Simulation summary

Ba4BiSbO (I4mm), electrons | HSE06 + spin-orbit coupling | maximum PF/τ at 600 K with a Seebeck coefficient of at least 100 μV/K in magnitude 6.1 ×10¹⁰ W/(m K² s) | maximum PF/τ at 900 K with a Seebeck coefficient of at least 100 μV/K in magnitude 14 ×10¹⁰ W/(m K² s)
Al<sub>2</sub>Ru (I4/mmm, #139), hole transport | HSE06 + spin-orbit coupling | (PF/τ)_max (300 K) 14 ×10¹⁰ W/(m K² s) | (PF/τ)_max (600 K) 51 ×10¹⁰ W/(m K² s) | (PF/τ)_max (900 K) 97 ×10¹⁰ W/(m K² s)
In<sub>2</sub>CaBa<sub>2</sub>As<sub>4</sub> (C2/m, #12), conduction-band electrons | HSE06 + spin-orbit coupling | (PF/τ)_max (300 K) 7.0 ×10¹⁰ W/(m K² s) | (PF/τ)_max (600 K) 20 ×10¹⁰ W/(m K² s) | (PF/τ)_max (900 K) 31 ×10¹⁰ W/(m K² s)
BeZnSe<sub>2</sub> (I-42d, #122), conduction-band electrons | r2SCAN + spin-orbit coupling | (PF/τ)_max (300 K) 8.2 ×10¹⁰ W/(m K² s) | (PF/τ)_max (600 K) 30 ×10¹⁰ W/(m K² s) | (PF/τ)_max (900 K) 64 ×10¹⁰ W/(m K² s)
Li2CN2 (I4/mmm), electrons | HSE06 + spin-orbit coupling | (PF/τ)_max (300 K) 4.8 ×10¹⁰ W/(m K² s) | (PF/τ)_max (600 K) 16 ×10¹⁰ W/(m K² s) | (PF/τ)_max (900 K) 30 ×10¹⁰ W/(m K² s)
CuInSeS (Cc), holes | r2SCAN + spin-orbit coupling (remark: The undoped crystal's own electrons and holes change the coefficient by 10 μV/K or more up to 10¹⁸ per cm³ at 300 K, up to 10¹⁹ at 600 K and up to 10²⁰ at 900 K, and the second set's often at heavier doping and lower temperature too. Those values, of which some even have their sign reversed, hang on the gap, and on giving electrons and holes the same relaxation time. r2SCAN usually makes a gap too narrow. HSE06 gives these bands a gap of 1.00 eV) | (PF/τ)_max (300 K) 17 ×10¹⁰ W/(m K² s) | (PF/τ)_max (600 K) 44 ×10¹⁰ W/(m K² s) | (PF/τ)_max (900 K) 66 ×10¹⁰ W/(m K² s)
Sn<sub>2</sub>Pt<sub>2</sub>NbSc (Pmn2<sub>1</sub>, #31), hole transport | r2SCAN + spin-orbit coupling (remark: The undoped crystal's own electrons and holes change the coefficient by 10 μV/K or more up to 10¹⁸ per cm³ at 600 K and up to 10¹⁹ at 900 K, and the second set's often at heavier doping and lower temperature too. Those values, of which some even have their sign reversed, hang on the gap, and on giving electrons and holes the same relaxation time. HSE06 gives these bands a gap of 0.88 eV) | (PF/τ)_max (300 K) 6.6 ×10¹⁰ W/(m K² s) | (PF/τ)_max (600 K) 12 ×10¹⁰ W/(m K² s) | (PF/τ)_max (900 K) 18 ×10¹⁰ W/(m K² s)
GeS (P4/nmm, #129), hole transport | r2SCAN + spin-orbit coupling (remark: The undoped crystal's own electrons and holes change the coefficient by 10 μV/K or more up to 10¹⁸ per cm³ at 900 K, and the second set's often at heavier doping and lower temperature too. Those values hang on the gap, and on giving electrons and holes the same relaxation time. r2SCAN usually makes a gap too narrow. HSE06 gives these bands a gap of 1.13 eV) | maximum PF/τ at 300 K with a Seebeck coefficient of at least 100 μV/K in magnitude 21 ×10¹⁰ W/(m K² s)
SnAu<sub>2</sub>SrS<sub>4</sub> (I222, #23), hole transport | HSE06 + spin-orbit coupling | (PF/τ)_max (300 K) 3.7 ×10¹⁰ W/(m K² s) | (PF/τ)_max (600 K) 9.6 ×10¹⁰ W/(m K² s) | (PF/τ)_max (900 K) 16 ×10¹⁰ W/(m K² s)
SrCaO<sub>4</sub> (C2, #5), hole transport | HSE06 + spin-orbit coupling | (PF/τ)_max (300 K) 7.5 ×10¹⁰ W/(m K² s) | (PF/τ)_max (600 K) 24 ×10¹⁰ W/(m K² s) | (PF/τ)_max (900 K) 34 ×10¹⁰ W/(m K² s)
ZnSe (R3m, #160), conduction-band electrons | HSE06 + spin-orbit coupling | (PF/τ)_max (300 K) 1.5 ×10¹⁰ W/(m K² s) | (PF/τ)_max (600 K) 4.1 ×10¹⁰ W/(m K² s) | (PF/τ)_max (900 K) 7.4 ×10¹⁰ W/(m K² s)
chalcopyrite AlAgSe<sub>2</sub> (I-42d, #122), conduction-band electrons | r2SCAN + spin-orbit coupling | (PF/τ)_max (300 K) 1.6 ×10¹⁰ W/(m K² s) | (PF/τ)_max (600 K) 4.5 ×10¹⁰ W/(m K² s) | (PF/τ)_max (900 K) 8.0 ×10¹⁰ W/(m K² s)
Cu2ZnSnS4 (Pmn21), holes | r2SCAN + spin-orbit coupling (remark: The undoped crystal's own electrons and holes change the coefficient by 10 μV/K or more up to 10¹⁹ per cm³ at 600 K and up to 10²⁰ at 900 K, and the second set's often at heavier doping and lower temperature too. Those values, of which some even have their sign reversed, hang on the gap, and on giving electrons and holes the same relaxation time. r2SCAN usually makes a gap too narrow. HSE06 gives these bands a gap of 1.22 eV) | (PF/τ)_max (300 K) 9.1 ×10¹⁰ W/(m K² s) | (PF/τ)_max (600 K) 26 ×10¹⁰ W/(m K² s) | (PF/τ)_max (900 K) 41 ×10¹⁰ W/(m K² s)
CdCu<sub>2</sub>GeSeS<sub>3</sub> (Cm, #8), conduction-band electrons | HSE06 + spin-orbit coupling | maximum PF/τ at 600 K with a Seebeck coefficient of at least 100 μV/K in magnitude 4.3 ×10¹⁰ W/(m K² s) | maximum PF/τ at 900 K with a Seebeck coefficient of at least 100 μV/K in magnitude 9.8 ×10¹⁰ W/(m K² s)
MgAl2Te3Se (P1), electrons | r2SCAN + spin-orbit coupling | (PF/τ)_max (300 K) 11 ×10¹⁰ W/(m K² s) | (PF/τ)_max (600 K) 36 ×10¹⁰ W/(m K² s) | (PF/τ)_max (900 K) 65 ×10¹⁰ W/(m K² s)
CuMgLaP<sub>2</sub> (P3m1, #156), hole transport | HSE06 + spin-orbit coupling | (PF/τ)_max (300 K) 8.7 ×10¹⁰ W/(m K² s) | (PF/τ)_max (600 K) 30 ×10¹⁰ W/(m K² s) | (PF/τ)_max (900 K) 58 ×10¹⁰ W/(m K² s)